Calculations on an M-phase (P21/c) ZrO2 (-111) film with 6 layers of metal ions and vacuum on both sides (H2O coverage of 2 per face, 2 Al in place of Zr and 1 missing O per 44 Å² cell, central-layer dopants) with PBEsol on r2SCAN+rVV10 geometries (remark: not checked against measurements; sensitive to the arrangement of H) yield a magnitude of the doping-induced change in the vacuum-level step of 0.01 eV.